Calculated properties

polar orthorhombic (Pca2_1) HfO2, Y on 6.25% of cation sites, compensating O vacancies on 1.56% of O sites, uncompensated O vacancies on 1.56% of O sites, stress-free, single Hf30Y2O62 special quasirandom structure, collective polarization reversal through the Pbcm intermediate with oxygen crossing the cation planes
functional: DFT (LDA)
remark: not checked against measurements
ferroelectric switching barrier: 157.6 meV per formula unit
energy of the switched state relative to the initial state, with the dopant sites unchanged: 11.9 meV per formula unit
spontaneous polarization Ps (half the switched charge along c): 66.9 μC cm⁻²

Y–Sc co-doped polar o-phase HfO2 (Pca2_1) with Y on 3.12% and Sc on 3.12% of cation sites, compensated by vacancies on 1.56% of O sites, stress-free, single Hf30YScO63 special quasirandom structure, lowest-barrier path found without constraints for polarization reversal in 32 formula units
functional: HSE06 on r2SCAN+rVV10 geometries
remark: not checked against measurements
ferroelectric switching barrier: 61.2 meV per formula unit

La-doped wurtzite GaN with La on 8.33% of cation sites, stress-free, single Ga44La4N48 special quasirandom structure, collective polarization reversal through the hexagonal-BN-like intermediate
functional: DFT-PBEsol
remark: not checked against measurements
ferroelectric switching barrier: 406.9 meV per formula unit
energy of the switched state relative to the initial state, with the dopant sites unchanged: 1.1 meV per formula unit
spontaneous polarization Ps (half the switched charge along c): 126.0 μC cm⁻²

Mg-doped wurtzite ZnO with Mg on 66.7% of cation sites, stress-free, single Mg32Zn16O48 special quasirandom structure, collective polarization reversal through the hexagonal-BN-like intermediate
functional: DFT (LDA)
remark: not checked against measurements
ferroelectric switching barrier: 15.7 meV per formula unit
energy of the switched state relative to the initial state, with the dopant sites unchanged: -0.3 meV per formula unit

Hf0.5Zr0.5O2:Sc (Pca2₁, 6.25% cation-site substitution, 1.56% of O sites vacant for charge balance), (001) film with εxx = εyy = +1% in the film plane, one Hf15Zr15Sc2O63 SQS supercell, homogeneous reversal, former spacer layers carrying the polarization afterwards and former polar layers acting as spacers
functional: HSE06 on r2SCAN+rVV10 geometries
remark: not checked against measurements; may be too low, as this method's own top may lie elsewhere
ferroelectric switching barrier: 25.3 meV per formula unit

HfO2:Sr (Pca2₁, 3.12% cation-site substitution, 1.56% of O sites vacant for charge balance), (111) film, -3% biaxial strain, Hf31SrO63 SQS cell, homogeneous polarization switching via Pbcm with O crossing the cation planes
functional: DFT (LDA)
remark: not checked against measurements
ferroelectric switching barrier: 127.4 meV per formula unit
energy of the switched state relative to the initial state, with the dopant sites unchanged: -2.8 meV per formula unit
spontaneous polarization Ps (half the switched charge along c): 62.8 μC cm⁻²

ferroelectric orthorhombic phase of HfO2 with 12.5% Ce on cation sites, the dopants in a cluster of adjacent sites, zero stress, Hf28Ce4O64 supercell, homogeneous polarization switching via the tetragonal phase
functional: r2SCAN+rVV10
remark: not checked against measurements
ferroelectric switching barrier: 58.4 meV per formula unit
energy of the switched state relative to the initial state, with the dopant sites unchanged: 0.0 meV per formula unit
spontaneous polarization Ps (half the switched charge along c): 48.3 μC cm⁻²

ZrO2:Sr (Pca2₁, 3.12% cation-site substitution, 1.56% of O sites vacant for charge balance), (111) film, +1% biaxial strain, Zr31SrO63 SQS cell, homogeneous polarization switching via Pbcm with O crossing the cation planes
functional: DFT-PBEsol
remark: not checked against measurements
ferroelectric switching barrier: 136.4 meV per formula unit
energy of the switched state relative to the initial state, with the dopant sites unchanged: -0.1 meV per formula unit
spontaneous polarization Ps (half the switched charge along c): 66.2 μC cm⁻²

wz-GaN:Sc (41.7 at.% of cations) with Sc in unbroken [0001] columns, Ga28Sc20N48 cell at zero stress, most favorable ferroelectric switching path found without constraints in 48 formula units
functional: r2SCAN+rVV10
remark: not checked against measurements
ferroelectric switching barrier: 82.4 meV per formula unit

polar Pca2₁ HfO2 with cation-site fractions of 6.25% Y and 6.25% Nb, stress-free, single Hf28Y2Nb2O64 special quasirandom structure, lowest-barrier path found without constraints for polarization reversal in 32 formula units
functional: r2SCAN+rVV10
remark: not checked against measurements
ferroelectric switching barrier: 57.0 meV per formula unit

Sc-doped wurtzite AlN with Sc on 33.3% of cation sites, uniform switching path through layered-hexagonal, (0001) film, ε_biax = -3%, one quasirandom Al32Sc16N48 cell
functional: DFT-PBEsol
remark: not checked against measurements
ferroelectric switching barrier: 417.3 meV per formula unit
energy of the switched state relative to the initial state, with the dopant sites unchanged: 1.2 meV per formula unit

HfO2 (polar orthorhombic, No. 29) doped with La on 12.5% of cation sites and F on 6.25% of anion sites, stress-free, single Hf28La4O60F4 special quasirandom structure, collective polarization reversal through the Pbcm intermediate with oxygen crossing the cation planes
functional: r2SCAN+rVV10
remark: not checked against measurements
ferroelectric switching barrier: 149.2 meV per formula unit
energy of the switched state relative to the initial state, with the dopant sites unchanged: 21.1 meV per formula unit
spontaneous polarization Ps (half the switched charge along c): 65.3 μC cm⁻²

HfO2:Ce (Pca2₁, Ce on 6.25% of cation sites), (111) film, -1% biaxial strain, Hf30Ce2O64 SQS cell, homogeneous polarization switching via Pbcm with O crossing the cation planes
functional: DFT (r2SCAN)
remark: not checked against measurements
ferroelectric switching barrier: 172.5 meV per formula unit
energy of the switched state relative to the initial state, with the dopant sites unchanged: 2.9 meV per formula unit
spontaneous polarization Ps (half the switched charge along c): 69.7 μC cm⁻²

B-doped wurtzite Al0.67Sc0.33N with B on 16.7% of cation sites, uniform switching path through layered-hexagonal, (0001) film, ε_biax = -1%, one quasirandom Al24Sc16B8N48 cell
functional: DFT (LDA)
remark: not checked against measurements
ferroelectric switching barrier: 233.9 meV per formula unit
energy of the switched state relative to the initial state, with the dopant sites unchanged: 33.3 meV per formula unit

wurtzite ZnO with Be on 33.3% of the cation sites, stress-free, one quasi-random Zn32Be16O48 cell, uniform polarization reversal through the layered hexagonal structure
functional: r2SCAN+rVV10
remark: not checked against measurements
ferroelectric switching barrier: 208.6 meV per formula unit
energy of the switched state relative to the initial state, with the dopant sites unchanged: -0.3 meV per formula unit
spontaneous polarization Ps (half the switched charge along c): 95.7 μC cm⁻²

polar orthorhombic (Pca21) ZrO2 with Al on 6.25% of the cation sites, compensating vacancies on 1.56% of the O sites and uncompensated vacancies on 1.56% of the O sites, stress-free, one quasi-random Zr30Al2O62 cell, uniform polarization reversal with the polar and spacer layers swapping roles
functional: DFT (LDA)
remark: not checked against measurements
ferroelectric switching barrier: 50.7 meV per formula unit
energy of the switched state relative to the initial state, with the dopant sites unchanged: 46.8 meV per formula unit
spontaneous polarization Ps (half the switched charge along c): 47.2 μC cm⁻²

La-doped wurtzite Al0.75Sc0.25N with La on 16.7% of cation sites, (0001) film biaxially strained by -2%, one Al28Sc12La8N48 SQS, P reversal in 48 f.u., lowest path found, path unconstrained
functional: r2SCAN+rVV10
remark: not checked against measurements; the path passes a structure below both polar states
ferroelectric switching barrier: 25.1 meV per formula unit

HfO2:Y (Pca2₁, 12.5% cation-site substitution, 3.12% of O sites vacant for charge balance), stress-free, single Hf28Y4O62 special quasirandom structure, collective polarization reversal through the Pbcm intermediate with oxygen crossing the cation planes
functional: r2SCAN+rVV10
remark: not checked against measurements
ferroelectric switching barrier: 181.7 meV per formula unit
energy of the switched state relative to the initial state, with the dopant sites unchanged: 21.9 meV per formula unit
spontaneous polarization Ps (half the switched charge along c): 70.2 μC cm⁻²

ZrO2:Mg (Pca2₁, 3.12% cation-site substitution, 1.56% of O sites vacant for charge balance), (111) film biaxially strained by +1%, one Zr31MgO63 SQS, P reversal in 32 f.u., lowest path found, path unconstrained
functional: r2SCAN+rVV10
remark: not checked against measurements; its saddle is one of uniform reversal
ferroelectric switching barrier: 23.8 meV per formula unit

Y–Ce co-doped polar o-phase HfO2 (Pca2_1) with Y on 12.5% and Ce on 6.25% of cation sites, compensated by vacancies on 3.12% of O sites, stress-free, single Hf26Y4Ce2O62 special quasirandom structure, collective polarization reversal through the Pbcm intermediate with oxygen crossing the cation planes
functional: DFT (r2SCAN)
remark: not checked against measurements; the polar phase is strongly distorted
ferroelectric switching barrier: 219.0 meV per formula unit
energy of the switched state relative to the initial state, with the dopant sites unchanged: 13.2 meV per formula unit
spontaneous polarization Ps (half the switched charge along c): 81.7 μC cm⁻²

polar Pca2₁ HfO2 with cation-site fractions of 12.5% Lu and 12.5% Nb, stress-free cell, one SQS of composition Hf24Lu4Nb4O64, uniform +P to -P reversal, polar ↔ spacer layers
functional: r2SCAN+rVV10
remark: not checked against measurements; another path to the same state is lower
ferroelectric switching barrier: 74.9 meV per formula unit

polar orthorhombic (Pca21) Hf0.5Zr0.5O2 with Ce on 6.25% of the cation sites, (111) film at +3% biaxial strain, one quasi-random Hf15Zr15Ce2O64 cell, uniform polarization reversal through the tetragonal structure
functional: DFT-PBEsol
remark: not checked against measurements; the tetragonal structure is no minimum here, so the path may pass by others
ferroelectric switching barrier: 15.2 meV per formula unit
energy of the switched state relative to the initial state, with the dopant sites unchanged: -8.8 meV per formula unit
spontaneous polarization Ps (half the switched charge along c): 41.2 μC cm⁻²

HfO2:Sn (Pca2₁, Sn on 6.25% of cation sites), stress-free cell, one SQS of composition Hf30Sn2O64, uniform +P to -P reversal, polar ↔ spacer layers
functional: DFT (LDA)
remark: not checked against measurements
ferroelectric switching barrier: 110.5 meV per formula unit
energy of the switched state relative to the initial state, with the dopant sites unchanged: 0.0 meV per formula unit
spontaneous polarization Ps (half the switched charge along c): 55.6 μC cm⁻²

Hf0.5Zr0.5O2:Ge (Pca2₁, Ge on 6.25% of cation sites), (111) film, +1% biaxial strain, Hf15Zr15Ge2O64 SQS cell, homogeneous polarization switching via Pbcm with O crossing the cation planes
functional: HSE06 on r2SCAN+rVV10 geometries
remark: not checked against measurements
ferroelectric switching barrier: 213.1 meV per formula unit

polar Pca2₁ HfO2 with cation-site fractions of 12.5% Ga and 12.5% Nb, zero stress, single Hf24Ga4Nb4O64 SQS, homogeneous polarization switching via the tetragonal phase
functional: DFT-PBEsol
remark: not checked against measurements; the tetragonal structure is distorted
ferroelectric switching barrier: 20.2 meV per formula unit
energy of the switched state relative to the initial state, with the dopant sites unchanged: -6.2 meV per formula unit
spontaneous polarization Ps (half the switched charge along c): 44.2 μC cm⁻²

polar orthorhombic (Pca21) Hf0.5Zr0.5O2 with Ga on 6.25% of the cation sites and compensating vacancies on 1.56% of the O sites, (001) film at -3% biaxial strain, one quasi-random Hf15Zr15Ga2O63 cell, lowest unconstrained path found for polarization reversal in 32 formula units
functional: DFT-PBEsol
remark: not checked against measurements; the path passes a structure below both polar states
ferroelectric switching barrier: 26.3 meV per formula unit

wurtzite Al0.83Sc0.17N with In on 4.17% of the cation sites, stress-free, one quasi-random Al38Sc8In2N48 cell, lowest unconstrained path found for polarization reversal in 48 formula units
functional: DFT (LDA)
remark: not checked against measurements
ferroelectric switching barrier: 78.4 meV per formula unit

Sc-doped wurtzite AlN with Sc on 33.3% of cation sites, stress-free, single Al32Sc16N48 special quasirandom structure, lowest-barrier path found without constraints for polarization reversal in 48 formula units
functional: HSE06 on r2SCAN+rVV10 geometries
remark: not checked against measurements
ferroelectric switching barrier: 56.9 meV per formula unit

Hf0.5Zr0.5O2:In (Pca2₁, 18.8% cation-site substitution, 4.69% of O sites vacant for charge balance), stress-free, single Hf13Zr13In6O61 special quasirandom structure, lowest-barrier path found without constraints for polarization reversal in 32 formula units
functional: DFT (r2SCAN)
remark: not checked against measurements; the polar phase is strongly distorted; a more distorted form of the stress-free polar phase is lower; its saddle is one of uniform reversal
ferroelectric switching barrier: 35.2 meV per formula unit

polar orthorhombic (Pca21) Hf0.5Zr0.5O2 with Gd on 12.5% of the cation sites and Nb on 12.5% of the cation sites, stress-free, one quasi-random Hf12Zr12Gd4Nb4O64 cell, lowest unconstrained path found for polarization reversal in 32 formula units
functional: DFT (LDA)
remark: not checked against measurements
ferroelectric switching barrier: 20.2 meV per formula unit

GaN (wurtzite), Mg content 25% and Zr content 25% of cation sites, stress-free, single Ga24Mg12Zr12N48 special quasirandom structure, collective polarization reversal through the hexagonal-BN-like intermediate
functional: DFT-PBEsol
remark: not checked against measurements
ferroelectric switching barrier: 102.8 meV per formula unit
energy of the switched state relative to the initial state, with the dopant sites unchanged: -1.2 meV per formula unit
spontaneous polarization Ps (half the switched charge along c): 105.8 μC cm⁻²

wurtzite ZnO with Mg on 16.7% of the cation sites, (0001) film at 0% biaxial strain, one quasi-random Zn40Mg8O48 cell, lowest unconstrained path found for polarization reversal in 48 formula units
functional: DFT-PBEsol
remark: not checked against measurements
ferroelectric switching barrier: 57.1 meV per formula unit